First-principles data

Crystal & Case & Method & Remark & Nuclear quadrupole coupling constant C_Q of ²H [MHz] & ηQ \\
\hline
amorphous indium-zinc oxide (5:1 In:Zn) & H atom (neighbours In at 1.79 Å (which has 4 O), In at 2.24 Å (4 O); nearest O at 2.54 and 2.77 Å) at an O vacancy holding one H (charge +1; as H on metal; the missing O was bonded to 4 In; nearest metals In at 2.0 Å, In at 2.4 Å, In at 2.4 Å, In at 2.9 Å and In at 3.4 Å) & r2SCAN & such values missed their lab check, which had only other elements; a learned potential made the glass & 0.063 & 0.02 \\
amorphous indium gallium zinc oxide with an atomic ratio of In:Ga:Zn = 1:3:2 & H atom (neighbours Ga at 1.75 Å (which has 4 O), Zn at 1.81 Å (4 O); nearest O at 2.45 and 2.62 Å) at interstitial H (charge -1; as H on metal; nearest metals Ga at 1.8 Å, Zn at 1.8 Å, Zn at 2.8 Å, In at 2.9 Å and Ga at 3.1 Å) & HSE06 on r2SCAN geometries & such values missed their lab check, which had only other elements; a learned potential made the glass; usually not the lowest form at this charge & 0.035 & 0.81 \\
amorphous gallium-zinc oxide (1:5 Ga:Zn) & H atom (neighbours Zn at 1.56 Å (which has 3 O); nearest O at 2.68 and 2.76 Å) at interstitial H (charge -1; as H on metal; nearest metals Zn at 1.6 Å, Ga at 2.6 Å, Zn at 2.7 Å, Zn at 3.0 Å and Ga at 3.0 Å) & HSE06 on r2SCAN geometries & such values missed their lab check, which had only other elements; a learned potential made the glass; usually not the lowest form at this charge; includes a lasting rearrangement of the glass & 0.066 & 0.07 \\